DFT results

PdTl2F6 (Fm-3m) (-2.25% uniaxial strain along [110]) was studied in PBEsol (remark: doubtful: two programs disagree under PBEsol), where its static dielectric constant equals 15.
Within PBEsol, MgZr2O5 (Cmcm) is found to have a computed lowest direct band-gap energy E_dir of 4.444 eV.
Within PET-MAD-S 1.6 (machine-learned potential), InAl5P3Sb3 (P3m1) is found to have a bulk modulus of 61 GPa.
Within PBEsol, Zn5Al2S8 (I-4m2) (remark: without LO-TO splitting) is found to have a top zone-centre optical mode of 480 cm^-1.
Within HSE06, YZrGe (P4/nmm) is found to have a lowest q = 0 optical phonon frequency ν_opt (minus sign if imaginary) of 106.4 cm^-1.
Within r2SCAN+SOC, Ti5S2Se6Te2 (P3m1) (+2% biaxial strain in the (0001) plane, other dimensions held) is found to have an electronic density of states near the Fermi level (within about 0.4 eV) of 0.409 states/eV per atom.
Within HSE06, Ca2Zn3Se3TeS (Cm) is found to have a ΔH_f of -1.2 eV/atom.
TaMo8 (I4/mmm) was studied in MACE-MPA-0 (machine-learned potential), where its volume per atom equals 16 Å^3/atom.
Ba2BN2H (R-3m) was studied in LDA, where its ΔH_f equals -1.2 eV/atom.
Cd5HgSSe5 (R3) was studied in r2SCAN0, where its computed lowest direct band-gap energy E_dir equals 2.283 eV.
Within PBEsol, MgZnIn2F6 (Fm-3m) is found to have a CBM effective mass of 0.42 m_0.
Within MACE-MPA-0 (machine-learned potential), VTiSi (I4/mmm) is found to have a volume per atom of 15 Å^3/atom.